DFT results

crystal  space group  theory  remark  heat of formation [eV per atom]
Ru2MoCrN4  P-6m2, #187  RPA@r2SCAN  -  0.1
CdAlAsTe  R3m, #160  SevenNet-l3i5 (machine-learned potential)  -  -0.4
Ti3Mn2Pd  P4/mmm, #123  DFT-HSE06  doubtful: it includes the strain energy of another functional's geometry  0.0
Lu5Se4O  I4/mmm, #139  SOGGA11  -  -1.7
Cr6SnSi  P3  DFT-PBEsol  -  -0.1
MgY2HfO6  R3, #146  SevenNet-l3i5 (machine-learned potential)  -  -3.4
Be2Si  Fm-3m, #225  DFT-r2SCAN  -  0.2
CdTiTeO6  P-31c  DFT-r2SCAN  -  -2.0
SnW3S7Te  P3m1, #156  PET-OMat-S (machine-learned potential)  doubtful: it includes the strain energy of another functional's geometry  -0.4
CClN  P4/nmm, #129  r2SCAN+D3(BJ)  -  0.3
ordered Sn0.1Ge0.3Si0.6  I-4m2, #119  TPSS  -  0.1
BaAg2  Cmmm  BEEF-vdW  -  -0.4